DFT results

At the r2SCAN+rVV10 level, a proton bound to O at the 180° domain wall on (100) in tetragonal PbTiO3 (with a and b clamped to SrTiO3, charge +1, defect at (0, 0.5, 0.5) of the non-polar parent's cell, one defect per 65 Å² of wall) (remark: not checked against measurements; uncorrected for its images' field, which can attract the wall) shows an energy of attraction between the defect and the domain wall (negative if they repel) of 0.208 eV and an absolute energy difference between the two domains of 0.003 eV. According to r2SCAN+rVV10, La on the Hf sublattice at the 180° domain boundary on (010) in polar orthorhombic HfO2 (Pca2_1, No. 29) (with the tetragonal pattern reversed and the polar layers in register, which is locally Pbca, charge -1, defect at (0, 0, 0) of the non-polar parent's cell, one defect per 53 Å² of wall) (remark: not checked against measurements; uncorrected for its images' field, which can attract the wall) has an energy of attraction between the defect and the domain wall (negative if they repel) of 0.082 eV and an absolute energy difference between the two domains of 0.000 eV. According to LDA on r2SCAN+rVV10 geometries, wurtzite AlN with Sc on an Al site paired with a vacant N site at the 180° domain wall on (21-30) (an IDB* with a kink every 2½ cells, whose step moves those kinks, charge +1, defect at (0.333, 0.667, 0) and (0.667, 0.333, 0) of the non-polar parent's cell, one defect per 82 Å² of wall) (remark: not checked against measurements; uncorrected for its images' field, which can attract the wall) has an energy of attraction between the defect and the domain wall (negative if they repel) of 0.380 eV and an absolute energy difference between the two domains of 0.000 eV. At the HSE06 on r2SCAN+rVV10 geometries level, As in place of N at the 180° domain wall on (21-30) in wurtzite AlN (an IDB* with a kink every 2½ cells, whose step moves those kinks, charge 0, one defect per 82 Å² of wall) (remark: not checked against measurements; a deeper place may be missing) shows an energy of attraction between the defect and the domain wall (negative if they repel) of 0.067 eV. At the LDA on r2SCAN+rVV10 geometries level, N on the O sublattice at the 180° domain boundary on (100) in polar orthorhombic HfO2 (Pca2_1, No. 29) (with the tetragonal pattern kept and the polar layers in register, charge -1, defect at (0.25, 0.25, 0.25) of the non-polar parent's cell, 4-fold O site, one defect per 51 Å² of wall) (remark: not checked against measurements; the fixed cell favours places midway through a step; uncorrected for its images' field, which can attract the wall) shows an energy of attraction between the defect and the domain wall (negative if they repel) of 0.099 eV. According to PBEsol on r2SCAN+rVV10 geometries, wurtzite ZnO, 180° DW, (21-30) wall plane, V_O at the wall (an IDB* with a kink every 2½ cells, whose step moves those kinks, charge 0, one defect per 89 Å² of wall) (remark: not checked against measurements) has an energy of attraction between the defect and the domain wall (negative if they repel) of 0.102 eV and an absolute energy difference between the two domains of 0.000 eV. At the r2SCAN+rVV10 level, Fe-for-Al substitution at the (10-10) 180° domain wall of wurtzite-structure AlN (the zigzag inversion boundary IDB*, charge 0, one defect per 93 Å² of wall) (remark: not checked against measurements) shows an energy of attraction between the defect and the domain wall (negative if they repel) of 0.021 eV and an absolute energy difference between the two domains of 0.000 eV. At the r2SCAN+rVV10 level, Bi on the Hf sublattice at the 180° domain boundary on (010) in polar orthorhombic Hf0.5Zr0.5O2 (Pca2_1, No. 29) (with the tetragonal pattern reversed and the polar layers in register, which is locally Pbca, cations ordered in planes that alternate along c, charge -1, defect at (0, 0, 0) of the non-polar parent's cell, one defect per 53 Å² of wall) (remark: not checked against measurements; uncorrected for its images' field, which can attract the wall) shows an energy of attraction between the defect and the domain wall (negative if they repel) of 0.070 eV and an absolute energy difference between the two domains of 0.000 eV. At the PBEsol on r2SCAN+rVV10 geometries level, a vacancy of O at the head-to-tail 90° domain wall on (011) in polar orthorhombic (Pca21) HfO2 (a twin that exchanges b and c, by the operation (a,c,b), charge +2, defect at (0.25, 0.75, 0.75) of the non-polar parent's cell, 3-fold O site, one defect per 74 Å² of wall) (remark: not checked against measurements; the periodic cell distorts the wall's potential step; a lower state, in which the wall leaves or distant rows reverse, isn't counted; the wall slides freely from some places; uncorrected for its images' field, which can attract the wall) shows an energy of attraction between the defect and the domain wall (negative if they repel) of 0.801 eV. According to PBEsol on r2SCAN+rVV10 geometries, La in place of Zr paired with a vacancy of O at the 180° domain wall on (100) in polar orthorhombic (Pca21) ZrO2 (with the tetragonal pattern reversed and the polar layers in register, charge +1, defect at (0, 0, 0) and (0.25, -0.25, -0.25) of the non-polar parent's cell, 3-fold O site, one defect per 51 Å² of wall) (remark: not checked against measurements; the wall slides freely from some places; the wall is held partway through a step, so it depends on the defects' spacing; uncorrected for its images' field, which can attract the wall) has an energy of attraction between the defect and the domain wall (negative if they repel) of 0.806 eV. According to PBEsol on r2SCAN+rVV10 geometries, Al in place of Hf paired with a vacancy of O at the 180° domain wall on (010) in polar orthorhombic (Pca21) Hf0.5Zr0.5O2 (with the tetragonal pattern reversed and the polar layers in register, which is locally Pbca, cations ordered in planes that alternate along c, charge +1, defect at (0, 0, 0) and (0.25, -0.25, -0.25) of the non-polar parent's cell, 3-fold O site, one defect per 53 Å² of wall) (remark: not checked against measurements; uncorrected for its images' field, which can attract the wall) has an energy of attraction between the defect and the domain wall (negative if they repel) of -0.004 eV and an absolute energy difference between the two domains of 0.698 eV. According to LDA on r2SCAN+rVV10 geometries, H on the O sublattice at the 180° domain boundary on (010) in polar orthorhombic HfO2 (Pca2_1, No. 29) (with the tetragonal pattern reversed and the polar layers in register, which is locally Pbca, charge +1, defect at (0.25, 0.25, 0.25) of the non-polar parent's cell, 4-fold O site, one defect per 53 Å² of wall) (remark: not checked against measurements; uncorrected for its images' field, which can attract the wall) has an energy of attraction between the defect and the domain wall (negative if they repel) of -0.001 eV and an absolute energy difference between the two domains of 0.000 eV.